Simulation summary

We ran DFT-r2SCAN on orthorhombic AlCuAg (Imm2, No. 44) (+3% uniaxial deformation along [001], cell otherwise fixed) and found that its N(E) within ~0.2 eV of E$_F$ is 0.230 states/eV per atom and its average electron speed at the Fermi level is 11.47 10⁵ m/s.
We ran DFT-PBEsol on trigonal PbSi$_4$C$_4$Sn (P3m1, No. 156) and found that its N(E) within ~0.2 eV of E$_F$ is 0.185 states/eV per atom.
We ran AM05 on Zr (Ibam) and found that its N(E) within ~0.2 eV of E$_F$ is 1.085 states/eV per atom.
When orthorhombic ordered Hf$_{0.25}$Ti$_{0.5}$Zr$_{0.25}$Si (Pmmm, No. 47) (at the lattice parameters of HfTi$_2$VSi$_4$) is calculated with optB86b-vdW, the N(E) within ~0.2 eV of E$_F$ is 0.509 states/eV per atom.